When As4CuIr3Sr2 (P-4m2) is calculated with DFT (r2SCAN), the ρλ along the worst axis is 42.5 ×10⁻¹⁶ Ω m².
When Ni2Sn4Y3 (C2/m) is calculated with DFT (r2SCAN), the ρλ along the worst axis is 48.4 ×10⁻¹⁶ Ω m².
When Ag5CaGa2 (Immm) is calculated with DFT (r2SCAN), the ρλ along the worst axis is 14.8 ×10⁻¹⁶ Ω m².
When Hf2S4Ti (C2/m) is calculated with DFT (r2SCAN), the ρλ along the worst axis is 52.8 ×10⁻¹⁶ Ω m².